Simulation summary

At the DFT-PBEsol level, a sheet of MgBr2 shows an electron affinity of 2.93 eV.
According to DFT-PBEsol, an isolated sheet of germanium phosphide (GeP) has an electron affinity of 4.04 eV.
According to DFT-PBEsol, an isolated sheet of tin telluride (SnTe) has an electron affinity of 3.45 eV.
At the SCAN level, an isolated sheet of SnSSe (remark: doubtful) shows an electron affinity of 5.08 eV.